Calculated properties

Crystal	Symmetry	System	Functional	Remark	Result
MgO	-	Os_{Mg} defect, charge -1, spin 1/2, about D4h symmetry, nucleus: Mg with 6 O at 2.07 to 2.16 Å, 2.94 Å from the atom with the most spin, mean of 8 alike	HSE06 hybrid DFT	-	e²qQ/h for ²⁵Mg 2.61 MHz; quadrupolar asymmetry parameter η_Q 0.40; Voronoi spin population of the atom 0.002 electrons
HfZrO4	Pc	Mg on Hf's site next to Si on Hf's site, polar orthorhombic phase, Hf and Zr in alternate (001) planes, charge -1, spin 1/2, about C1 symmetry, nucleus: Mg with 6 O at 2.02 to 2.42 Å, part of the defect, 5.24 Å from the atom with the most spin	DD-PBE0 on HSE06 geometries	this charge is never the stable one	e²qQ/h for ²⁵Mg 5.07 MHz; Voronoi spin population of the atom 0.000 electrons
BN	F-43m	Mg on B's site, charge 0, spin 1/2, about C3v symmetry, nucleus: Mg with 4 N at 1.82 to 1.87 Å, part of the defect, 1.87 Å from the atom with the most spin	HSE06 hybrid DFT	-	e²qQ/h for ²⁵Mg 17.4 MHz; quadrupolar asymmetry parameter η_Q 0.00; Voronoi spin population of the atom 0.026 electrons; l = 0 projected spin population in the atom's PAW sphere -0.004 electrons; N_p↑ − N_p↓ in the atom's PAW sphere 0.016 electrons; d-projected spin magnetization within the atom's PAW sphere 0.010 electrons
AlN	-	Mg_{Al}-Si_{Al} pair, charge +1, spin 1/2, about C1 symmetry, nucleus: Mg with 4 N at 1.98 to 2.24 Å, part of the defect, 2.24 Å from the atom with the most spin	DD-PBE0 on HSE06 geometries	-	e²qQ/h for ²⁵Mg 21.5 MHz; Voronoi spin population of the atom 0.024 electrons
quartz (SiO2)	P3_221, trigonal	Hf_{Si}-Mg_{Si} pair, charge -1, spin 1/2, about C1 symmetry, nucleus: Mg with 4 O at 1.83 to 2.03 Å, part of the defect, 2.03 Å from the atom with the most spin	DD-PBE0 on HSE06 geometries	HSE06, which gave the structure, may spread the hole too far	e²qQ/h for ²⁵Mg -22.5 MHz; Voronoi spin population of the atom -0.006 electrons
theta-Al2O3	C2/m, monoclinic	F_{O}-Mg_{Al} pair, charge +1, spin 1/2, on the O site with 3 Al at a mean 1.83 Å and the Al site with 6 O at a mean 1.93 Å, about C1 symmetry, nucleus: Mg with 5 O at 1.93 to 2.10 Å and 1 F at 2.13 Å, part of the defect, 2.1 Å from the atom with the most spin	DD-PBE0 on HSE06 geometries	HSE06, which gave the structure, may spread the hole too far	e²qQ/h for ²⁵Mg -12.4 MHz; Voronoi spin population of the atom -0.004 electrons
monoclinic Ga2O3	-	F_{O}-Mg_{Ga} pair, charge +1, spin 1/2, on the O site with 3 Ga at a mean 1.91 Å and the Ga site with 6 O at a mean 2.00 Å, about C1 symmetry, nucleus: Mg with 5 O at 1.96 to 2.13 Å and 1 F at 2.11 Å, part of the defect, 2.13 Å from the atom with the most spin	PBEsol on HSE06 geometries	-	e²qQ/h for ²⁵Mg -8.84 MHz; Voronoi spin population of the atom -0.003 electrons
GaN	-	Fe_{Ga}-Mg_{Ga} pair, charge 0, spin 2, about Cs symmetry, nucleus: Mg with 4 N at 2.02 to 2.14 Å, part of the defect, 3.15 Å from the atom with the most spin	HSE06 hybrid DFT	-	e²qQ/h for ²⁵Mg 9.23 MHz; quadrupolar asymmetry parameter η_Q 0.41; Voronoi spin population of the atom -0.001 electrons; l = 0 projected spin population in the atom's PAW sphere 0.002 electrons; N_p↑ − N_p↓ in the atom's PAW sphere -0.001 electrons; d-projected spin magnetization within the atom's PAW sphere -0.001 electrons
β-Si3N4	P63/m	Ge on Si's site next to Mg on Si's site, charge -1, spin 1/2, about Cs symmetry, nucleus: Mg with 4 N at 1.92 to 2.00 Å, part of the defect, 2.0 Å from the atom with the most spin	HSE06 hybrid DFT	-	e²qQ/h for ²⁵Mg 10.1 MHz; quadrupolar asymmetry parameter η_Q 0.62; Voronoi spin population of the atom -0.001 electrons; l = 0 projected spin population in the atom's PAW sphere -0.001 electrons; N_p↑ − N_p↓ in the atom's PAW sphere -0.002 electrons